* Si16C15N (space group Pm): DD-r2SCANH theoretical band gap Eg 1.38 eV
* Au9Ti24N16 (gold titanium nitride) (space group Cm): DFT (r2SCAN) theoretical band gap Eg 0.00 eV
* LaHoSiO4Te (space group Pbcm): DD-r2SCANH (remark: 4f levels left out) theoretical band gap Eg 3.38 eV
* CeNb3O9 (cerium niobium oxide) (space group Pmma): hybrid DFT (HSE06) theoretical band gap Eg 1.48 eV
* Ba7Ca8Ni(O2)16 (space group P1): PBE0 theoretical band gap Eg 4.52 eV
* MgZnSiO4 (space group Imma): hybrid DFT (HSE06) theoretical band gap Eg 5.19 eV
* Th2ScBi2Se (thorium scandium bismuth selenide) (space group P-3m1): r2SCAN+rVV10 theoretical band gap Eg 0.00 eV
* TaCoGe (tantalum cobalt germanide) (space group F-43m): DFT (r2SCAN) theoretical band gap Eg 1.39 eV
* Lu2AgCuO4 (lutetium silver copper oxide) (space group P-6m2): hybrid DFT (HSE06) theoretical band gap Eg 3.11 eV
* CdInAlGeN4 (space group Pc): G0W0 with spin-orbit coupling theoretical band gap Eg 2.71 eV
* BaPb2Hf2S7 (barium lead hafnium sulfide) (space group Cmc2_1): HSE06 with spin-orbit coupling theoretical band gap Eg 1.89 eV
* PbZnH6F12 (space group R-3): hybrid DFT (HSE06) theoretical band gap Eg 5.75 eV